Computed values

Q: What does HSE06 give for cuspidine-type Ga₂Nd₄O₉ (remark: 4f levels left out)?
A: The calculated bandgap energy is 5.18 eV.

Task: estimate the DD-r²SCANH with spin-orbit coupling result for La₃GaO₆ (lanthanum gallium oxide) (Cmc2₁, orthorhombic).
Answer: calculated bandgap energy 6.47 eV

Q: What does r²SCANh give for Bi₈Ge₅SiO₂₄ (I4̄, tetragonal)?
A: The calculated bandgap energy is 4.96 eV.

Q: What does r2SCAN give for Cs₇MgPd₄I₂₄ (cesium magnesium palladium iodide) (Cm, monoclinic)?
A: The calculated bandgap energy is 0.00 eV.

Task: estimate the r²SCAN+D4 result for HgZn₂Se₃ (mercury zinc selenide) (Cc, monoclinic).
Answer: calculated bandgap energy 0.90 eV

Q: What does HSE06+D3 give for Mg2HgTe3 (Cc)?
A: The calculated bandgap energy is 2.24 eV.

Q: What does an optimally tuned hybrid with spin-orbit coupling give for RbYZnTe₃ (rubidium yttrium zinc telluride) (Cmcm, orthorhombic)?
A: The calculated bandgap energy is 2.52 eV.

Q: What does r2SCAN give for Cu4Si (I4/m)?
A: The calculated bandgap energy is 0.00 eV.

Q: What does DD-RSH-CAM with spin-orbit coupling give for AgCd₂InSe₄ (silver cadmium indium selenide) (I4̄2m, tetragonal)?
A: The calculated bandgap energy is 1.54 eV.

Task: estimate the HSE06 result for CsBe₄B₃O₉ (Pnma, orthorhombic).
Answer: calculated bandgap energy 7.23 eV

Task: estimate the r²SCAN+rVV10 result for Mo₂Te₃Se (P6₃/mmc, hexagonal).
Answer: calculated bandgap energy 0.85 eV

Q: What does an optimally tuned hybrid with spin-orbit coupling give for ZrSn₂O₆ (zirconium tin oxide) (P3̄1m, trigonal)?
A: The calculated bandgap energy is 5.65 eV.

Task: estimate the DD-r²SCANH with spin-orbit coupling result for Bi₂TiO₅ (bismuth titanium oxide) (Cmc2₁, orthorhombic).
Answer: calculated bandgap energy 4.04 eV

Q: What does r2SCAN give for Ga₄HgP₄Se (R3m, rhombohedral)?
A: The calculated bandgap energy is 1.16 eV.

Task: estimate the DD-RSH-CAM with spin-orbit coupling result for BSe (R-3m).
Answer: calculated bandgap energy 3.28 eV

Task: estimate the r2SCAN result for Zr₂Ti₃Si₄ (zirconium titanium silicide) (P2₁/c, monoclinic).
Answer: calculated bandgap energy 0.00 eV